Computed values

When SiC (P63mc) is measured, the thermal conductivity is 4.9 W/(cm K) (4H, 298 K, high purity). According to PBEsol (partly with r2SCAN force constants) + Boltzmann transport (3- and 4-phonon and isotope scattering), 4H-SiC (polytype 4H, average over all directions) (remark: not checked against measurements) has a lattice thermal conductivity at 200 K of 913 W/(m K), a lattice thermal conductivity at 300 K of 425 W/(m K), a lattice thermal conductivity at 400 K of 269 W/(m K) and a lattice thermal conductivity at 600 K of 155 W/(m K).